{"compound": "non-crystalline Al2O3 layer over a non-crystalline SiO2 underlayer", "system": "O atom (bonded to 1 Si at 1.68 Å and 2 Al at 1.89 to 1.97 Å; 2.3 Å from the defect's centre; 0.6 Å into the amorphous SiO2 from the interface) at an O vacancy with added H (charge -1; 1.4 Å into the amorphous Al2O3 from the interface) in a stack", "method": "r2SCAN ΔSCF on HSE06 geometries", "remark": "atoms' shifts narrowly missed their lab check; one small model of the interface; includes a wider rearrangement of the stack; includes this model's interface dipole", "core-level shift (CLS) of O 1s from its mean binding energy inside the pristine (defect-free) amorphous Al2O3 [eV]": 0.60}
{"compound": "Al2O3 on Al0.25Ga0.75N(0001)", "system": "O atom (bonded to 2 Al at 1.76 to 1.79 Å and 1 Ga at 2.06 Å; 2.5 Å from the defect's centre; 1.1 Å into the amorphous Al2O3 from the interface at the Ga face (0001) of Al0.25Ga0.75N) at an O vacancy (charge +2; 3.0 Å into the amorphous Al2O3 from the interface at the Ga face (0001) of Al0.25Ga0.75N) in a stack", "method": "PBEsol ΔSCF on HSE06 geometries", "remark": "atoms' shifts narrowly missed their lab check; one small model of the interface; the glass has partly ordered", "core-level shift (CLS) of O 1s from its mean binding energy inside the pristine (defect-free) amorphous Al2O3 [eV]": 0.81, "initial-state O 1s CLS vs. the mean line of the defect-free a-Al2O3 interior [eV]": 1.22, "final-state contribution to the O 1s core-level shift relative to the mean line inside defect-free amorphous Al2O3 [eV]": -0.41}